DFT results

According to PBEsol ΔSCF on r2SCAN+rVV10 geometries, an F atom (bonded to Si of the surface) of reacted NF3 (split into CH3F2N (with CH3 from the slab, with no bond to the surface) and F (on Si)) on TMS-functionalized α-cristobalite SiO₂(101) with 2.4 O-TMS and 2.4 OH per nm² (0.61 nm⁻² coverage) (remark: not checked against measurements; one of several forms of this termination; other products may be lower) has a F 1s binding energy minus that of F bonded to N in gaseous NF₃ of -3.84 eV.

According to PBEsol ΔSCF on r2SCAN+rVV10 geometries, an F atom (bonded to W, and to Ti of the surface; F-W 2.12 Å, F-surface Ti 2.05 Å; one of 2 alike) of intact adsorbed WF6 on clean C54 TiSi₂(001) surface (0.64 nm⁻² coverage) (remark: not checked against measurements; the thin slab distorts; the surface is metastable, as it has a lower form; at best metastable, as a reacted form is lower) has a ΔBE(F 1s) vs. F bonded to W in WF₆(g) (adsorbate-free surface work function Φ added) of -5.35 eV.